DFT results

Calculations on CHOH on the Ir(211) surface at a hexafluoroacetylacetonate precoverage of 1.6 nm⁻² (1.82 nm² cell, hfac: hexafluoroacetylacetonate) with r²SCAN+rVV10//rev-vdW-DF2 (remark: the same calculation in rev-vdW-DF2 missed its lab check on clean surfaces) yield a formation energy (against CH4(g), H2O(g) and H2(g)) of 0.40 eV.